DFT results

compound & space group & case & theory & remark & result \\
\hline
InGaZnO$_{4}$ (indium gallium zinc oxide) & P2/m & vacancy-tin pair (Vac$_{\mathrm{Ga}}$–Sn$_{\mathrm{Ga}}$), ordered cations, spin moment of 1 μB in the -1 charge state and 0 μB in the -2 charge state & HISS + one-dimensional multiphonon theory with HSE06 coupling & one charge is never the lowest (negative U); from an extrapolated curve; near or past the s-wave limit, so it only shows fast capture; such values missed their lab check badly, and real capture can be far faster & hole capture cross section by direct multiphonon emission at 300 K for the defect in charge state -2 9.8e-15 cm² \\
wurtzite GaN & P63mc & Fe on Ga's site next to interstitial H, net spin 5 μB at charge +1 and 4 μB at charge 0, in a metastable form at charge 0 & r²SCAN + one-dimensional multiphonon theory with HSE06 coupling & the carrier changes its orbital on the way; other routes probably dominate; depends on where the coupling is taken; such values missed their lab check badly, and real capture can be far faster & hole capture cross section by direct multiphonon emission at 300 K for the defect in charge state 0 9.6e-19 cm² \\
sapphire (aluminum(III) oxide) & - & technetium at the aluminum position, net magnetization 1 μB (q = +3), 2 μB (q = +2) & DD-r²SCAN + one-dimensional multiphonon theory with HSE06 coupling & the repulsion is overstated; depends on where the coupling is taken; such values missed their lab check badly, and real capture can be far faster & hole capture cross section by direct multiphonon emission at 300 K for the defect in charge state +2 2.8e-22 cm² \\
diamond cubic Si & Fd-3m & Cd on Si's site, net spin 2 μB at charge 0 and 1 μB at charge -1 & HISS + one-dimensional multiphonon theory with HSE06 coupling & the spin is unsure; from an extrapolated curve; other routes probably dominate; such values missed their lab check badly, and real capture can be far faster & hole capture cross section by direct multiphonon emission at 300 K for the defect in charge state -1 6e-19 cm² \\
4H-carborundum & - & hydrogen-vacancy pair (H$_{\mathrm{i}}$–Vac$_{\mathrm{C}}$), C k-site, spin moment 1 μB at q = +2, 0 μB at q = +1, not the ground-state structure at q = +2 but a metastable one & r²SCAN + one-dimensional multiphonon theory with HSE06 coupling & one charge is never the lowest (negative U); such values missed their lab check badly, and real capture can be far faster & hole capture cross section by direct multiphonon emission at 300 K for the defect in charge state +1 3.4e-18 cm² \\